monoclinic Cd2Ca3Ge4 [C2/m]
functional: r²SCAN
formation energy: -0.51 eV/atom

tetragonal Ir4W [I4/m]
functional: SevenNet-l3i5 (machine-learned potential)
formation energy: -0.25 eV/atom

tetragonal Sn2MgLu [P4/nmm]
functional: r2SCAN+D3(BJ)
remark: doubtful: it includes the strain energy of another functional's geometry
formation energy: -0.46 eV/atom

tetragonal Cu3BS4 [I-42m]
functional: r2SCAN+D3(BJ)
formation energy: -0.46 eV/atom

tetragonal CrCa2O3Cl [P4/nmm]
functional: r2SCAN+rVV10
formation energy: -2.89 eV/atom

tetragonal Fe5Si2Ge [I4/mmm]
functional: SevenNet-0 (machine-learned potential)
formation energy: -0.29 eV/atom

cubic Cu5La [F-43m]
functional: r2SCAN-L
formation energy: -0.11 eV/atom
lab value: Cu5La (P6/mmm): formation enthalpy -75.7 kJ/mol (298 K)

ScPtNiGa [P63mc]
functional: GGA-PBEsol
formation energy: -0.83 eV/atom